At the r2SCAN+rVV10 level, Zr2MgTbNaB5 (P-3) (remark: 4f moments left out) shows a magnetic moment of 0.00 μB/atom.
At the r²SCAN level, Mo2WC3 (P63/mmc) shows a magnetic moment of 0.00 μB/atom.
At the r2SCAN+rVV10 level, body-centered cubic tantalum shows a magnetic moment of 0.00 μB/atom.
According to r²SCAN, Zr19Te21 (P31m) has a magnetic moment of 0.00 μB/atom.